HSE06 predicts that rhombohedral Au1 N1 Sr2 in R3m, No. 160 has a calculated bandgap of 1.3 eV. MACE-MPA-0 (machine-learned potential) predicts that hexagonal Mg1 Y1 Zn4 in P6/mmm, No. 191 has an E$_{f}$ of -0.3 eV atom⁻¹. LDA gives rhombohedral C1 N1 Na1 O1 in R3m, No. 160 (external pressure of 5 GPa) a m$_{h}$* (harmonic average over directions) of 1.968 m0. SevenNet-0+D3(BJ) (machine-learned potential) gives B5P3Sb2 in R3m a lowest ω$_{opt}$(Γ) (< 0 if imaginary) of 63.57 1/cm.